{"compound": "tetragonal Ba2CuZn3Sn4", "space_group": "P-4m2, No. 115", "method": "GAM", "N(E) within ~0.4 eV of E_F [states/eV per atom]": 0.323}
{"compound": "tetragonal V8Rh", "space_group": "I4/mmm, No. 139", "method": "rev-vdW-DF2", "N(E) within ~0.4 eV of E_F [states/eV per atom]": 1.161}
{"compound": "PtNb2Se6", "space_group": "C2/m", "method": "r2SCAN+D3(BJ)", "N(E) within ~0.4 eV of E_F [states/eV per atom]": 0.181}
{"compound": "SrCa2Ga2", "space_group": "P4/mbm", "system": "neutral Ga vacancy, 30-atom cell", "method": "HISS", "N(E) within ~0.4 eV of E_F [states/eV per atom]": 0.543}
{"compound": "tetragonal YPt2Cu2", "space_group": "I4/mmm, No. 139", "system": "neutral Cu interstitial, 25 atoms per supercell", "method": "PBEsol", "N(E) within ~0.4 eV of E_F [states/eV per atom]": 0.387}
{"compound": "hexagonal GdCuGe", "space_group": "P63/mmc, No. 194", "method": "PBEsol", "N(E) within ~0.4 eV of E_F [states/eV per atom]": 0.448, "degree of spin polarisation around E_F [%]": 2.06, "highest spin magnetic moment among all atomic sites [Bohr magnetons]": 7.002}
{"compound": "orthorhombic Y2PtSi", "space_group": "Amm2, No. 38", "method": "r2SCAN+SOC", "N(E) within ~0.4 eV of E_F [states/eV per atom]": 0.586}
{"compound": "SrSc2In3", "space_group": "P4/mmm", "system": "neutral Sc-on-Sr antisite, 24-atom cell", "method": "PBEsol", "N(E) within ~0.4 eV of E_F [states/eV per atom]": 0.754}
{"compound": "tetragonal La2Ni3IrGe4", "space_group": "P4mm, No. 99", "system": "neutral antisite Ir on the Ni sublattice (5-fold site), 30 atoms per supercell", "method": "HSE06", "N(E) within ~0.4 eV of E_F [states/eV per atom]": 0.466}
{"compound": "tetragonal Hf2IrNi3Si4", "space_group": "P-4m2, No. 115", "method": "SOGGA", "N(E) within ~0.4 eV of E_F [states/eV per atom]": 0.342}
{"compound": "tetragonal Ta3Si2", "space_group": "P4/mbm, No. 127", "method": "HSE06", "N(E) within ~0.4 eV of E_F [states/eV per atom]": 0.421}
{"compound": "tetragonal ordered TiMnCoGa0.5Al0.5", "space_group": "P-4m2, No. 115", "method": "TM", "N(E) within ~0.4 eV of E_F [states/eV per atom]": 0.719, "degree of spin polarisation around E_F [%]": -66.50, "highest spin magnetic moment among all atomic sites [Bohr magnetons]": 1.283}
{"compound": "NiAsS", "space_group": "Pca21", "method": "r2SCAN+rVV10", "N(E) within ~0.4 eV of E_F [states/eV per atom]": 0.532}
{"compound": "tetragonal AuAgIn4", "space_group": "P4/mmm, No. 123", "method": "rev-vdW-DF2", "N(E) within ~0.4 eV of E_F [states/eV per atom]": 0.343}
{"compound": "tetragonal ZrCoSi", "space_group": "P4/nmm, No. 129", "system": "As at the Si position, on 1 of 8 sublattice sites", "method": "r2SCAN+rVV10", "N(E) within ~0.4 eV of E_F [states/eV per atom]": 0.610}
{"compound": "tetragonal CuAl2Se4", "space_group": "I-42m, No. 121", "system": "As at the Se position, on 1 of 20 sublattice sites", "method": "r2SCAN+D4", "N(E) within ~0.4 eV of E_F [states/eV per atom]": 0.459}
{"compound": "BaMgIn2Ga2", "space_group": "P-3m1", "method": "r2SCAN", "N(E) within ~0.4 eV of E_F [states/eV per atom]": 0.465}
{"compound": "trigonal Hf3NbAl2C2", "space_group": "P3m1, No. 156", "system": "Pb at the Al position (next to 6 Al, 3 Hf and 3 Nb), on 1 of 8 sublattice sites", "method": "HSE06", "N(E) within ~0.4 eV of E_F [states/eV per atom]": 0.231}
{"compound": "BaPtN", "space_group": "P42/mmc", "system": "neutral Pt vacancy, 24-atom cell", "method": "PBEsol", "N(E) within ~0.4 eV of E_F [states/eV per atom]": 0.436}
{"compound": "hexagonal ditungsten nitride", "space_group": "P63/mmc, No. 194", "system": "neutral interstitial Xe atom, 24 atoms per supercell", "method": "HISS", "N(E) within ~0.4 eV of E_F [states/eV per atom]": 0.251}
{"compound": "tetragonal MgLaPdSi2", "space_group": "I-4m2, No. 119", "system": "neutral interstitial H atom, 25 atoms per supercell", "method": "PBEsol", "N(E) within ~0.4 eV of E_F [states/eV per atom]": 0.253}
{"compound": "trigonal HfSnSe2Te2", "space_group": "P-3m1, No. 164", "system": "neutral antisite Sn on the Hf sublattice, 24 atoms per supercell", "method": "HSE06+D3(BJ)", "N(E) within ~0.4 eV of E_F [states/eV per atom]": 0.145}
{"compound": "orthorhombic CoNiInSb", "space_group": "Pmma, No. 51", "system": "neutral antisite Co on the Sb sublattice, 32 atoms per supercell", "method": "HISS", "N(E) within ~0.4 eV of E_F [states/eV per atom]": 0.358, "degree of spin polarisation around E_F [%]": -0.80, "net spin magnetic moment per cell [Bohr magnetons]": 15.63, "highest spin magnetic moment among all atomic sites [Bohr magnetons]": 2.059}
{"compound": "TiV2Se6", "system": "free-standing 2D crystal", "method": "WC", "N(E) within ~0.4 eV of E_F [states/eV per atom]": 0.472, "degree of spin polarisation around E_F [%]": 49.81, "highest spin magnetic moment among all atomic sites [Bohr magnetons]": 1.253}
{"compound": "La3Pt2NiIn3", "space_group": "P-62m", "method": "r2SCAN+rVV10", "N(E) within ~0.4 eV of E_F [states/eV per atom]": 0.654}
{"compound": "monoclinic Ga3AlN3As", "space_group": "Cm, No. 8", "system": "In at the Al position (site 1 of 2), on 1 of 4 sublattice sites", "method": "HISS", "N(E) within ~0.4 eV of E_F [states/eV per atom]": 0.010}
{"compound": "CuAuSn", "space_group": "I4/mmm", "system": "Li substituting for Cu, 1 in 10", "method": "LDA", "N(E) within ~0.4 eV of E_F [states/eV per atom]": 0.305}
{"compound": "Pd2NiAg3Sn2", "space_group": "Pm", "system": "Au substituting for Pd (site 2 of 2), 1 in 8", "method": "r2SCAN+SOC", "N(E) within ~0.4 eV of E_F [states/eV per atom]": 0.453}
{"compound": "monoclinic La6CO5", "space_group": "C2/m, No. 12", "method": "WC", "N(E) within ~0.4 eV of E_F [states/eV per atom]": 0.378}
{"compound": "L12 TaRh3", "system": "Sn at the Rh position, on 1 of 24 sublattice sites", "method": "PBEsol", "N(E) within ~0.4 eV of E_F [states/eV per atom]": 0.556}
{"compound": "tetragonal dizirconium silicide", "space_group": "I4/mcm, No. 140", "method": "PBEsol", "N(E) within ~0.4 eV of E_F [states/eV per atom]": 0.611}
{"compound": "hexagonal Y2RhSi3", "space_group": "P63/mmc, No. 194", "system": "Ca at the Y position (next to 12 Si), on 1 of 8 sublattice sites", "method": "r2SCAN", "N(E) within ~0.4 eV of E_F [states/eV per atom]": 0.307}